{"compound": "a-Si3N4 slab terminated by NH2 (4.3 nm⁻²) and NH (4.3 nm⁻²)", "system": "reaction NH2* + pyrrole → NC4H4* + NH3, surface cell area 1.16 nm²", "method": "ωB97M-V//r2SCAN+rVV10 with a CCSD(T) cluster correction", "remark": "r2SCAN+rVV10 missed its lab check on barriers; its edge-sharing tetrahedra may be unusually reactive; one patch of a glass that a learned potential made; the slab has a lower form", "saddle-point energy relative to the isolated reactants [eV]": 0.81}
{"compound": "amorphous SiO2 with 4.1 OH per nm²", "system": "reaction [C4H10O3P]* + Mo(CO)6 → [C4H10O3P]Mo(CO)5* + CO at a full inhibitor layer of butylphosphonic acid (bound by BuPO3H2 + OH* → PC4H10O3* + H2O; 3.4 per nm²), less one molecule per cell,, 1.45 nm² cell", "method": "HSE06-D3(BJ)//r2SCAN+rVV10", "remark": "not checked against measurements; an unconfirmed saddle; one patch of a glass that a learned potential made; the slab has a lower form", "saddle-point energy relative to the isolated reactants [eV]": 0.39, "Ea from the adsorbed state [eV]": 1.29}
{"compound": "bare (100) face of TiN", "system": "reaction Ru(dmbd)(CO)3 → Ru(CO)3* + dmbd* (Ru(dmbd)(CO)3 = tricarbonyl(2,3-dimethylbutadiene)ruthenium) at a full inhibitor layer of butanethiol (bound by BuSH → C4H9S* + ½ H2; 5.6 per nm²), surface cell area 1.78 nm²", "method": "optB88-vdW//r2SCAN+rVV10", "remark": "not checked against measurements; from a constrained structure, not a true saddle; the inhibitors move aside, over an unknown barrier; the reference layer relaxed to a lower form", "saddle-point energy relative to the isolated reactants [eV]": 5.90, "shift of the transition-state energy by the inhibitor, inhibited less uninhibited surface, each at its best site [eV]": 6.82}
{"compound": "bare W(110)", "system": "reaction [I]* + Hf(NMe2)4 → NMe2* + [I]Hf(NMe2)3 (Hf(NMe2)4 = tetrakis(dimethylamido)hafnium) at a full inhibitor layer of iodoethane (bound by EtI → C2H4* + I* + ½ H2; 2.7 per nm²), 1.48 nm² cell", "method": "optB88-vdW//r2SCAN+rVV10", "remark": "not checked against measurements; an unconfirmed saddle", "saddle-point energy relative to the isolated reactants [eV]": 0.73, "Ea from the adsorbed state [eV]": 1.68}
{"compound": "Si(100)-(2×1), with one H on each dimer atom", "system": "reaction Si-H* + MoOF4 → Si-F* + MoHOF3, 1.18 nm² cell", "method": "optB88-vdW//r2SCAN+rVV10", "remark": "r2SCAN+rVV10 missed its lab check on barriers", "saddle-point energy relative to the isolated reactants [eV]": 0.27}
{"compound": "a-Al2O3 (7.2 OH/nm²)", "system": "reaction O-[C3H9Si]* + Mo(NMe2)4 → O-Mo(NMe2)3* + [C3H9Si]NMe2 (Mo(NMe2)4 = tetrakis(dimethylamido)molybdenum) at a full inhibitor layer of (dimethylamino)trimethylsilane (bound by SiMe3(NMe2) + H* → SiC3H9* + C2H7N; 2.7 per nm²), less one molecule per cell,, surface cell area 1.11 nm²", "method": "r2SCAN+rVV10", "remark": "not checked against measurements; an unconfirmed saddle; one patch of a glass that a learned potential made; the slab has a lower form", "saddle-point energy relative to the isolated reactants [eV]": 1.12, "Ea from the adsorbed state [eV]": 2.00}
{"compound": "borosilicate glass with four B to 15 Si (modelled as Si30B8O72)", "system": "reaction B-O + HF → B-F + H-O of one molecule with one B-O bond, lowest found in a search over such bonds", "method": "PBE0-D3(BJ) on r2SCAN+rVV10 geometries", "remark": "barely checked against measurements; the glass is a bond-switching model; probably about 0.2 eV too low, to judge by coupled cluster on molecules", "barrier height ΔE‡ relative to the infinitely separated molecule and glass [eV]": 0.44}
{"compound": "amorphous HfO2 with 6.7 OH per nm²", "system": "reaction O-[C3H9Si]* + Hf(NMe2)4 → O-Hf(NMe2)3* + [C3H9Si]NMe2 (Hf(NMe2)4 = tetrakis(dimethylamido)hafnium) at a full inhibitor layer of (dimethylamino)trimethylsilane (bound by SiMe3(NMe2) + H* → SiC3H9* + C2H7N; 2.5 per nm²), 1.19 nm² cell", "method": "HSE06-D3(BJ)//r2SCAN+rVV10", "remark": "not checked against measurements; an unconfirmed saddle; one patch of a glass that a learned potential made; other bonds change too", "saddle-point energy relative to the isolated reactants [eV]": 0.96, "Ea from the adsorbed state [eV]": 2.02}